Calculated properties

Q: What does r2SCAN give for BaCu$_{5}$Si$_{2}$ [Immm]?
A: The plasma frequency is 4.62 eV, the rms band velocity at the Fermi level is 7.00 ×10⁵ m/s, the product of electrical resistivity ρ and carrier mean free path λ is 17.0 ×10⁻¹⁶ Ω m², the lowest plasma frequency ω$_{p}$ is 2.85 eV, the largest principal plasma frequency is 5.58 eV and the product of resistivity and electron mean free path along the most favourable axis is 11.9 ×10⁻¹⁶ Ω m².

Task: estimate the r2SCAN result for CsIO$_{8}$P$_{2}$ [C2/m].
Answer: average atomic basin volume of cesium from Bader analysis 36.9 Å^3, average atomic basin volume of phosphorus from Bader analysis 3.0 Å^3, average atomic basin volume of iodine from Bader analysis 12.6 Å^3 and average atomic basin volume of oxygen from Bader analysis 16.6 Å^3

Q: What does r²SCAN+rVV10 give for AuBiSrTe$_{3}$ [P2$_{1}$/m]?
A: The absolute value of the nuclear quadrupole coupling constant of bismuth is 129 MHz and the highest NQR transition frequency for Bi is 21.4 MHz.

Q: What does r²SCAN shifted to the HSE06 gap give for Gd$_{2}$O$_{6}$S [C2/c]?
A: The absorption threshold for vertical transitions at α = 1 μm⁻¹ is 7.05 eV, the computed blueshift of the absorption onset from the bandgap is 0.11 eV, the absorption threshold for vertical transitions at α = 10 μm⁻¹ is 7.12 eV, the optical absorption coefficient for vertical transitions at a wavelength of 589 nm is 0.00 per μm and the limiting efficiency of a 0.5-micrometre-thick solar cell based on the direct absorption spectrum is 0.0 %.

Task: estimate the HSE06 result for NiO$_{9}$P$_{2}$VZn [Pnma].
Answer: computed energy gap 3.49 eV

Task: estimate the r2SCAN result for K2AgS8O26 [P-1].
Answer: E_above_hull 0.0 meV atom⁻¹, cohesive energy per atom 4.09 eV atom⁻¹ and calculated density 2.59 g/cm3

Task: estimate the r2SCAN result for Ba$_{3}$CrS$_{5}$ [P6$_{3}$/mcm].
Answer: electric field gradient V$_{zz}$ at Ba -13.8 ×10²¹ V/m², asymmetry parameter of the electric field gradient at Ba 0.80, absolute value of the nuclear quadrupole coupling constant of barium 78.7 MHz, highest NQR transition frequency for Ba 43.3 MHz, electric field gradient V$_{zz}$ at Cr -0.64 ×10²¹ V/m² and asymmetry parameter of the electric field gradient at Cr 0.00

Task: estimate the r²SCAN+rVV10 result for C4H11Br2N [Pnma].
Answer: per-atom electron population of the occupied C(2p) states 3.0, VBM-referenced center of mass of the occupied C 2p partial DOS -5.38 eV, per-atom electron population of the occupied H(1s) states 0.6, VBM-referenced center of mass of the occupied H 1s partial DOS -5.45 eV, per-atom electron population of the occupied N(2p) states 2.3 and VBM-referenced center of mass of the occupied N 2p partial DOS -6.31 eV

Task: estimate the r²SCAN shifted to the HSE06 gap result for GdGa3(BO3)4 [R32].
Answer: refractive index in the long-wavelength limit 1.73, electronic part of the relative permittivity (ε$_{el}$) 2.98, index of refraction n for 589 nm light 1.74, optical birefringence (λ → ∞) 0.057, optical birefringence at 589 nm 0.059 and ν$_{d}$ 86

Task: estimate the r2SCAN result for AgAl$_{4}$La$_{2}$Pt$_{3}$ [P-4m2].
Answer: unscreened Drude plasma frequency ħω_p 4.25 eV, smallest principal Drude plasma energy ħω_p 2.84 eV, first (lowest) plasmon energy 13.27 eV, localised surface plasmon Q factor (−ε$_{1}$/ε$_{2}$) for 633 nm light 0.58, solar absorptance of an opaque sample 37 % and luminous transmittance of a 10 nm thick film 34 %

Task: estimate the r2SCAN result for CHf$_{4}$In$_{2}$N [P-3m1].
Answer: bulk modulus 146 GPa

Task: estimate the r2SCAN result for MnMoZr [Imma].
Answer: partial DOS of Zr 4d states at E$_{F}$ per eV and Zr atom 0.62, partial DOS of Mo 4d states at E$_{F}$ per eV and Mo atom 0.58 and partial DOS of Mn 3d states at E$_{F}$ per eV and Mn atom 0.56

Task: estimate the r²SCAN+rVV10 result for FrVS2 [C2/c].
Answer: m$_{e}$*[001] 0.59 m₀

Q: What does r2SCAN give for Cu$_{2}$MgO$_{4}$ [Fd-3m]?
A: The paramagnetic Curie–Weiss temperature is 293 K.

Task: estimate the r²SCAN+rVV10 result for AuIn$_{5}$Se$_{8}$ [P-42m].
Answer: E_above_hull 26 meV atom⁻¹, cohesive energy per atom 3.34 eV atom⁻¹, calculated density 5.95 g/cm3 and heat of formation with spin-orbit effects included -0.579 eV atom⁻¹

Q: What does r²SCAN+rVV10 give for FrGaSe2 [C2/c]?
A: The nearest-neighbour Ga–Se distance is 2.42 Å and the nearest-neighbour Fr–Se distance is 3.80 Å.